{"formula": "YTeF", "sg": "P4/nmm", "xc": "HSE", "mean atomic volume [Å³ per atom]": 25}
{"formula": "Zr₃Te", "sg": "No. 123", "xc": "r²SCAN", "mean atomic volume [Å³ per atom]": 25}
{"formula": "Nb₃Mo₂Rh", "sg": "No. 123", "xc": "PET-OMAD-S (machine-learned potential)", "G_H [GPa]": 61.92, "Young's modulus (Voigt–Reuss–Hill average) [GPa]": 169.0, "second-order elastic constant C11 [GPa]": 316.3, "second-order elastic constant C12 [GPa]": 176.8, "second-order elastic constant C13 [GPa]": 133.8, "second-order elastic constant C33 [GPa]": 352.8}
{"formula": "ordered ZnS₀.₂₅Se₀.₂₅Te₀.₅", "sg": "No. 160", "xc": "HSE", "computed E_g [eV]": 1.3}